compound; symmetry; system; functional; remark; result
ordered Zr0.5Ti0.5TaNb2Ge2; Pmm2, orthorhombic; -; MACE-MPA-0 (machine-learned potential); -; incompressibility 163 GPa
Li2Ge2S3; C2/m, monoclinic; -; PET-MAD-S 1.6 (machine-learned potential); -; "VRH shear modulus G 18.75 GPa; Young's modulus E in the Hill approximation 44.96 GPa; Poisson's ratio (Hill) 0.199; longitudinal wave velocity of the polycrystalline aggregate 4.095 km s⁻¹; speed of sound (shear waves, polycrystal) 2.510 km s⁻¹; θ_D from elastic constants 302.1 K"
C6H8Al2O4; P-1; +2% uniaxial strain along [001], other dimensions held; rVV10; -; "E_strained − E_unstrained 0.541 meV/atom; applied uniaxial stress (σ > 0 for tension) 0.890 GPa"
V5MnFe4; P4/mmm; -; rVV10; -; heat of formation -0.18 eV per atom
PbGeSi4N8; I-4, tetragonal; +3% shear strain between [100] and [001]; mBJ; -; electron effective mass 0.46 m0
K2TaBr6; Fm-3m, cubic; -; MS0; -; average DOS within approximately ±0.2 eV of the Fermi level 0.992 states/eV per atom
VBr3; -; sheet; r2SCAN; doubtful: the cells may be in different spin or electronic states, so their differences needn't come from the stated change; maximum local spin moment 2.022 μB
In3Ga3Sb5As; Pm, monoclinic; -; PET-MAD-S 1.6 (machine-learned potential); -; heat of formation -0.16 eV per atom